Compound & Symmetry & Functional & Magnetic moment at the I site [μ_B] \\
\hline
Pu3IBr7 & Cm & r2SCAN+rVV10 & -0.05 \\